| Compound | Space group | Case | Functional | Remark | Substitution energy [eV] |
|---|---|---|---|---|---|
| InTe | C2/m, No. 12 | lead at the indium position (site 2 of 3), substitution level 1/18 | rVV10 | doubtful | 0.6 |
| Pd$_{3}$Al | I4/mcm, No. 140 | lead at the aluminum position, substitution level 1/8 | DFT (r2SCAN) | - | 1.7 |
| AgCuZnGeTe$_{4}$ | I$\bar{4}$, No. 82 | gold at the silver position, substitution level 1/4 | DFT-PBEsol | - | 0.1 |
| Ge3Zr2TiO9 | P3 | Sn substituting for Ge (site 2 of 3), 1 in 9 | hybrid DFT (HSE06) | - | -0.3 |
| BaRuO$_{4}$ | P2$_{1}$/c, No. 14 | nitrogen at the oxygen position (site 4 of 4), substitution level 1/16 | DFT (r2SCAN) | - | 3.0 |
| InGa4Al3N8 | Cm | Mg substituting for Al (site 3 of 3), 1 in 9 | hybrid DFT (HSE06) | doubtful: it includes the strain energy of another functional's geometry | 3.8 |
| Ca$_{4}$IrO$_{6}$ | R$\bar{3}$c, No. 167 | molybdenum at the iridium position, substitution level 1/4 | DFT (LDA) | doubtful: it includes the strain energy of another functional's geometry | -4.1 |
| D022 NbAl$_{3}$ | - | rhodium at the niobium position, substitution level 1/9 | hybrid DFT (HSE06) | - | 0.2 |
| Y$_{5}$Co$_{2}$Si | Fmmm, No. 69 | copper at the cobalt position (site 1 of 2), substitution level 1/8 | DFT (r2SCAN) | - | -0.4 |
| ScMn4Al8 | C2/m | Tl substituting for Al (12-fold site), 1 in 16 | optB86b-vdW | doubtful: it includes the strain energy of another functional's geometry | 2.3 |
| chalcopyrite CdSnAs2 | I-42d | Cu substituting for Sn, 1 in 8 | hybrid DFT (HSE06) | doubtful: it includes the strain energy of another functional's geometry | 2.5 |
| Ti$_{2}$Ni | Fd$\bar{3}$m, No. 227 | silver at the titanium position (6-fold site), substitution level 1/16 | optB88-vdW | doubtful: it includes the strain energy of another functional's geometry | 1.1 |